Calculated properties

At the RPBE level, Al-site Cl at the [1-10] symmetric tilt Σ3 (112) grain boundary in CsCl-type IrAl (Γ = 1/0.88 atoms/nm²) (remark: not checked against measurements) shows a segregation energy from a substitutional site in bulk IrAl (negative if bound) (most stable site) of -0.77 eV.